Simulation summary

crystal, space group, case, method, remark, surface formation energy [J/m2], experimental value
Ca3TbAlTi3O12, "Pc, No. 7", (100) surface, r2SCAN, -, 1.4, -
Fe2As, "Amm2, No. 38", (131) surface, r2SCAN, -, 0.8, -
zavaritskite (BiOF), P4/nmm, (001) surface, r2SCAN, may be polar, 2.1, -
YFeSi2, "Cmcm, No. 63", (010) surface, r2SCAN, -, 1.5, -
CaSiF6, "R-3, No. 148", (01-12) surface, r2SCAN, -, 0.4, -
Fe2GeO5, "P-1, No. 2", (101) surface, r2SCAN, -, 1.0, -
TiO2-II, Pbcn, (120) surface, r2SCAN, -, 1.2, "TiO2 (rutile, P42/mnm): mean surface energy 2.2 J/m² (anhydrous surface)"
CoNiB, "Ima2, No. 46", (211) surface, r2SCAN, -, 2.6, -
Cs3Au3Bi2, "R-3m, No. 166", (0001) surface, r2SCAN, may be polar, 0.2, -
Ca4Y2Mn3Al9, P-3m1, (02-21) surface, r2SCAN, -, 1.2, -
NdFeO3, "R-3c, No. 167", (11-20) surface, r2SCAN+U, -, 1.2, -
SrPtAl, P-6m2, (10-13) surface, r2SCAN, -, 0.9, -
ScTi2N2, "Immm, No. 71", (011) surface, r2SCAN, -, 2.3, -
GeSiH2, P213, (310) surface, r2SCAN, -, 0.8, -
Cs4MnCl6, "R-3c, No. 167", (11-23) surface, r2SCAN+U+rVV10, -, 0.3, -
YMnSiO5, C2/c, (100) surface, r2SCAN, -, 0.7, -
orthorhombic BeSiN2, -, (210) surface, r2SCAN, -, 2.7, -
inverse spinel Mg2TiO4, "Imma, No. 74", (211) surface, r2SCAN, -, 1.4, -
Ca3La2Fe2Nb2As2N6S, "I4/mmm, No. 139", (001) surface, PBEsol, -, 0.6, -
CaCoN, P42/mmc, (001) surface, r2SCAN, may be polar, 1.7, -
Ca4MgCo, "F-43m, No. 216", "(111) surface, treated as non-magnetic", PBEsol, -, 0.6, -
PaSc3Ir3PtSb3Te, "R3m, No. 160", (01-12) surface, r2SCAN, may be polar, 1.2, -
Nb4V12SiB9, "P4/mcc, No. 124", (102) surface, r2SCAN, -, 3.4, -
Mn11Pd21, P4/mmm, (101) surface, r2SCAN, -, 1.7, -